Calculated properties

[DFT-PBE] Zn3SSe2 [P-3m1], external pressure of 3 GPa: mean density of states in a window of roughly ±0.2 eV centred on EF = 0.225 states/eV per atom
[DFT-PBE] NbNiSi [F-43m]: mean density of states in a window of roughly ±0.2 eV centred on EF = 0.954 states/eV per atom, average band velocity magnitude at EF = 3.054 10⁵ m/s, G_VRH = 70.06 GPa, isotropic Young's modulus in the Voigt–Reuss–Hill (VRH) scheme = 185.6 GPa, c11 = 261.2 GPa, c12 = 133.8 GPa
[DFT (LDA)] AlB3N2As2 [Imm2]: mean density of states in a window of roughly ±0.2 eV centred on EF = 0.041 states/eV per atom
[LAK] Hf6CN3 [Pm], -0.75% biaxial strain in the (100) plane: mean density of states in a window of roughly ±0.2 eV centred on EF = 0.313 states/eV per atom